First-principles data

| formula | space group | system | method | remark | result |
|---|---|---|---|---|---|
| clean Si(001)-2×1 with a single C atom immediately beneath the site | - | reaction PH3(g) → PH2* + H* (dissociative adsorption) at the two atoms of one dimer (bare Si and bare Si), 2.36 nm² cell | rev-vdW-DF2//r2SCAN+rVV10 | r2SCAN+rVV10 missed its lab check on barriers | ETS − E(separated reactants) -0.40 eV; reverse activation energy 1.93 eV |
| the reaction CH3CH(CH3)NCHCO* → CH3CH(CH3)NCH* + CO* on Ni(111) | - | - | harmonic transition-state theory on optB88-vdW//rev-vdW-DF2 | the same calculation in rev-vdW-DF2 missed its lab check on barriers | base-10 logarithm of the forward reaction rate constant in s⁻¹ at 200 °C 8.8; base-10 logarithm of the forward reaction rate constant in s⁻¹ at 300 °C 9.7; base-10 logarithm of the forward reaction rate constant in s⁻¹ at 400 °C 10.3; log10 of the reverse rate constant in s⁻¹ at 300 °C, per site at unit coverages 1.0 |
| isolated C⁰–Au⁰ atom pair | - | lowest electronic state found, head-on collision, by centre-of-mass energy | scalar-relativistic MP2 | not checked against measurements | r_min(E = 1000 eV) 0.4527 Å; r_min(E = 3000 eV) 0.3009 Å |
| (21-32) twin boundary in hafnium with the hexagonal close-packed structure | - | - | DFT-PBEsol | not checked against measurements; may depend on the cell's size; the boundary is a wide layer | work of separation, W_sep 3.29 J m-2 |
| silicon (100) surface, 2×1 dimer reconstruction, with one hydrogen atom on each dimer atom | - | reaction aniline → NHPh* + H* (by N-H scission, opening one of the surface's Si-Si bonds), 1.18 nm² cell, gas at 10 Pa | transition-state theory on r2SCAN+rVV10 | this method missed its lab check on sticking probabilities; the product can fall back, so it assumes a further step that takes 1 s; the saddle covers only part of the step | log10 of the site-normalized net reaction rate in s⁻¹ at 150 °C, with competing channels neglected -10.2; log10 of the site-normalized net reaction rate in s⁻¹ at 250 °C, with competing channels neglected -8.5; log10 of the site-normalized net reaction rate in s⁻¹ at 350 °C, with competing channels neglected -8.4; log10 of the site-normalized net reaction rate in s⁻¹ at 450 °C, with competing channels neglected -9.0 |
| SnF4 (001) | - | reaction Sn* + 4 F* + HI(g) → Sn vacancy + SnF3I(g) + HF(g) at a top Sn atom (originally bonded to 6 F), 1.65 nm² cell | HSE06-D3(BJ)//r2SCAN+rVV10 | r2SCAN+rVV10 missed its lab check on which materials etch | overall reaction energy, normalized per atom removed 3.18 eV |
| *CHCHCHCHC + *O → *CCHCHCHC + *OH on Co(0001) | - | - | harmonic transition-state theory on rev-vdW-DF2 | this method missed its lab check on barriers; the program warned about an electronic state | log10 of the forward rate coefficient in s⁻¹ per surface site at 200 °C, for unit coverages of the reactants 3.0; log10 of the forward rate coefficient in s⁻¹ per surface site at 300 °C, for unit coverages of the reactants 4.8; log10 of the forward rate coefficient in s⁻¹ per surface site at 400 °C, for unit coverages of the reactants 6.1; log10 of the reverse rate constant in s⁻¹ at 300 °C, per site at unit coverages 4.1 |
| AlMe3 adsorbed on bare amorphous Al2O3 | - | coverage 0.90 per nm², reacted: split into AlC2H6 (on Al and O) and CH3 (on Al), 1 Al-C bond opened | ωB97M-V//r2SCAN+rVV10 | not checked against measurements; one small patch, and a learned potential made the glass; counts from the monomer, though the vapour can be largely dimers; other products may be lower | reactive adsorption energy from the gas (negative if exothermic) -3.11 eV |
| ZrSiO4 with an amorphous structure | - | reaction Si-O + H2O → Si-OH + H-O of one molecule with one Si-O bond, at one 1.67 Å bond picked as typical, with the attacked Si bonded to 4 O, and the leaving O to 1 Si and 2 Zr at angles of 126° and 129° to the bond, in the product | r2SCAN+rVV10 | a learned potential made the glass; other bonds change too; the attacked bond doesn't fully break | internuclear distance r between the attacked silicon and the leaving oxygen 1.78 Å; Si–O_mol distance at the attacked Si 1.75 Å; distance between the O of the molecule and the transferred H 2.74 Å; distance of the transferred hydrogen atom from the leaving oxygen atom 0.98 Å |
| reaction NH4⁺(aq) ⇌ NH3(aq) + H⁺(aq) | - | - | PBE0-D3(BJ)/SMD//B3LYP-D4 with no outer waters and a literature proton hydration energy | the same calculation in ωB97M-V/SMD missed its lab check; the method's mean absolute error on like measurements is 3.8 log units | acidity constant pK_a at 25 °C 8.7 |
| gaseous Hhfac⁺ | - | doublet, cation of: hexafluoroacetylacetone (enol) | ωB97X-D3(BJ) | - | zero point energy (ZPE) 2.078 eV |
| SiMe3(NMe2) adsorbed on bare monoclinic ZrO2(-111) | - | coverage 0.75 per nm², intact | ωB97M-V//r2SCAN+rVV10 | not checked against measurements | adsorption energy E_ads (negative = exothermic) -1.46 eV |
| monoclinic hafnium oxide | P21/c | tungsten interstitial (W_i), charge +2, atom: O with 1 W at 2.16 Å, 4 Hf at 2.18 to 2.82 Å and 1 O at 2.60 Å, 2.2 Å from the defect | PBEsol ΔSCF on r2SCAN geometries | such values missed their lab check | O 1s BE shift referenced to the same crystallographic site in the pristine host 0.85 eV; O 1s core-level shift with respect to the site-averaged pristine bulk value 1.09 eV |
| cyclo[CH2CH2CH2CH2CH2CH2CHCH] adsorbed on Si-terminated PtSi(011) (axes b < a < c) | - | - | r2SCAN+rVV10//rev-vdW-DF2 | the same calculation in rev-vdW-DF2 missed its lab check | E_ads (negative if bound) -2.23 eV; formation energy (reference species: CH4(g), H2(g)) 5.50 eV |
| α-quartz SiO2(0001) with 9.7 geminal silanols per nm² | - | band of the Si-O stretch of OH bonded to Si (the higher in wavenumber of 2 such; one mode per cell), 1.4 nm² cell | rev-vdW-DF2 | not checked against measurements | IR intensity per cell with the field normal to the surface 180 km/mol |
| InGaZnO4 (amorphous, low density, 5.24 g/cm³) | - | H atom (neighbours In at 1.80 Å (which has 5 O); nearest O at 2.61 and 2.66 Å) at interstitial H (charge -1; as H on metal; nearest metals In at 1.8 Å, Zn at 2.7 Å, Zn at 2.7 Å, Ga at 2.9 Å and Ga at 3.3 Å) | HSE06 on r2SCAN geometries | such values missed their lab check, which had only other elements; a learned potential made the glass; usually not the lowest form at this charge | ²H quadrupolar coupling constant (C_Q) 0.048 MHz; ηQ 0.03 |
| product-side complex on the gas-phase ligand-exchange pathway from RuOF4 + Al(CH3)3 to RuO(CH3)F3 + Al(CH3)2F | - | singlet | PBE0-D3(BJ)//ωB97X-D3(BJ) | not checked against measurements | relative enthalpy at 298 K (vs. separated reactants) -319.0 kJ/mol |
| polar Pca2₁ phase of HfO2 with 6.25 cat.% Al and compensating vacancies on 1.56% of O sites | - | (001) film at +1% biaxial strain, one quasi-random Hf30Al2O63 cell, uniform polarization reversal through the tetragonal structure | DFT (LDA) | not checked against measurements; the tetragonal structure is no minimum here, so the path may pass by others | ferroelectric switching barrier 54.8 meV per formula unit; energy of the polarization-reversed state with respect to the starting state, for a fixed dopant arrangement 35.5 meV per formula unit; switched charge density along c divided by two (Ps) 45.2 μC/cm² |
| Al2SiO5 with an amorphous structure | - | one H2O molecule | r2SCAN on r2SCAN+rVV10 geometries | not checked against measurements; a learned potential made the glass; for the intact gas, which may also react with the glass | solution energy E_sol at the lowest-energy site (gas-phase reference, negative = bound, median over 5 simulation cells) -1.00 eV |
| C2H2 on Ir(111) | - | - | rev-vdW-DF2 | this method missed its lab check on binding energies | harmonic ΔG_ads at 200 °C, 10 Pa -1.78 eV; harmonic ΔG_ads at 300 °C, 10 Pa -1.51 eV; harmonic ΔG_ads at 400 °C, 10 Pa -1.26 eV |
| LiS6Ti3 | P-3m1 | r2SCAN structure | PBEsol + Boltzmann transport with a constant mean free path | not checked against measurements; without dispersion, so weakly bound layers or chains may lie too far apart | Δρ⊥/ρ0 (orbital, averaged over three axes, Bλ = 100 T·nm) 1.8 %; Δρ⊥/ρ0 (orbital, averaged over three axes, Bλ = 1000 T·nm) 75 %; orbital magnetoresistance with field parallel to current (average of three axes, B times mean free path = 100 T nm) 0.63 %; orbital magnetoresistance with field parallel to current (average of three axes, B times mean free path = 1000 T nm) 37 % |
| near-interfacial V_O defect containing 2 added F atoms, a-HfO2 on a-InGaZnO4 | - | 0.0 Å into the amorphous HfO2 from interface 1 | DFT (r2SCAN) | one site in one model; includes a wider rearrangement of the stack; a lower structure may be missing; not checked against measurements | binding energy (positive if bound) relative to 2 separate atoms of interstitial F 5.5 Å into the amorphous HfO2, Fermi level at the VBM of amorphous InGaZnO4 -1.08 eV; binding energy relative to 2 separated F interstitials 5.5 Å deep in amorphous HfO2 (positive for binding), with the Fermi level at the a-InGaZnO4 midgap 0.43 eV; binding energy relative to 2 separated F interstitials 5.5 Å deep in amorphous HfO2 (positive for binding), with the Fermi level at the a-InGaZnO4 CBM 0.86 eV |
| NH2/OH/NH-terminated amorphous Si2N2O (1.7, 3.4 and 3.4 groups/nm², respectively) | - | reaction O-H* + PH3 → O-PH2* + H2, 1.18 nm² cell | optB88-vdW//r2SCAN+rVV10 | r2SCAN+rVV10 missed its lab check on barriers; its edge-sharing tetrahedra may be unusually reactive; one patch of a glass that a learned potential made; the slab has a lower form | activation energy Ea referenced to the adsorbed state 2.58 eV; energy of the transition state with respect to the separated reactants 2.19 eV |
| OH-terminated wz-CoO(0001), 5.7 bridge-bonded OH per nm², a model for cobalt's native oxide | - | reaction Ru(dmbd)(CO)3 → Ru(dmbd)(CO)2* + CO (Ru(dmbd)(CO)3 = tricarbonyl(2,3-dimethylbutadiene)ruthenium), 1.40 nm² cell, gas at 10 Pa | transition-state theory on r2SCAN+rVV10 | this method missed its lab check on sticking probabilities; a lower path may exist | log10 of the site-normalized net reaction rate in s⁻¹ at 150 °C, with competing channels neglected -8.3; log10 of the site-normalized net reaction rate in s⁻¹ at 250 °C, with competing channels neglected -7.1; log10 of the site-normalized net reaction rate in s⁻¹ at 350 °C, with competing channels neglected -6.3; log10 of the site-normalized net reaction rate in s⁻¹ at 450 °C, with competing channels neglected -5.7 |
| the gas-phase dissociation BH2(PH3) → BH(PH3) + H | - | - | B2GP-PLYP-D3(BJ)//ωB97X-D3(BJ) | not checked against measurements | dissociation energy at 0 K 4.16 eV |
| gaseous bis(tert-butylimido)bis(dimethylamido)molybdenum (Mo(NtBu)2(NMe2)2) | - | C atom (bonded to 3 H and C; one of 6 alike), isolated molecule | HSE06 ΔSCF on r2SCAN+rVV10 geometries | its lab check passed, but lacked some of these elements | C 1s binding energy (referenced to the vacuum level, calibrated to one measured line) 289.92 eV; ΔBE(C 1s) vs. gas-phase CH4 (reference C bonded to 4 H) -0.92 eV |
| H out-diffusion at the Mo(110) surface | - | the most weakly bound atom of an adsorbed layer of 14.3 H atoms/nm² (8 per cell), with the others left on the surface, from its most stable site 2.15 to 4.3 Å deep to that up to 2.15 Å deep | rev-vdW-DF2 | not checked against measurements | overall barrier height excluding zero-point energy 0.27 eV; change in the energy barrier on including zero-point energy -0.04 eV; frequency factor at 300 °C 1.1e+13 s⁻¹ |
| indium zinc oxide (amorphous, 1 In per 3 Zn) | - | In atom (bonded to 5 O; to 6 O without the defect; 3.61 Å from the defect) at an O vacancy holding one H (charge -1; as H on metal; the missing O was bonded to 1 In and 3 Zn; nearest metals Zn at 1.5 Å, Zn at 2.0 Å, Zn at 2.1 Å, In at 2.1 Å and In at 3.5 Å) | HSE06 on r2SCAN geometries | such values missed their lab check, which had only other elements; a learned potential made the glass; it may ionize in a larger cell; metals trap two of the electrons, and in HSE06 such forms are almost never as stable as charge +1 | ¹¹⁵In NMR quadrupolar coupling parameter C_Q 302 MHz |
| perovskite phase of CaTiO3 | - | (001) film at +1% biaxial strain, space group P21, pseudocubic axes a ≤ b | DFT (LDA) | the same calculation in PBEsol on the r2SCAN+rVV10 structure missed its lab check; its symmetry isn't settled | electronic contribution to the permittivity along a 6.29; relative permittivity at optical frequencies for E ∥ b 6.31; ε∞ (E ∥ c) 6.33 |
| ZnO (hexagonal, P63mc) with 6.25% B occupancy on the Zn site (2.6×10²¹ cm⁻³) | - | periodic array of neutral dopants, at the undoped r2SCAN lattice, no spin-orbit coupling | TASK on r2SCAN geometries | not checked against measurements | number of free electrons per dopant atom 1 |
| the gas-phase dissociative ionization e⁻ + i-C3F7I → CF3CFI + CF3⁺ + 2 e⁻ | - | parent molecule: heptafluoro-2-iodopropane | B2GP-PLYP-D3(BJ)//ωB97X-D3(BJ) | this method's mean absolute error is over its lab check's limit | thermochemical threshold at 0 K 12.69 eV |
| the reaction CH3NH2* → CH3NH* + H* on Al-terminated θ-CuAl2(001) | - | - | rev-vdW-DF2 | - | N-H separation at the saddle point for the dissociating bond 1.58 Å; ν‡ (magnitude of the imaginary frequency, fixed slab) 1128 cm-1; net Bader charge of the adsorbate at the transition state -1.18 e; zero-point energy correction to the forward activation energy -0.24 eV |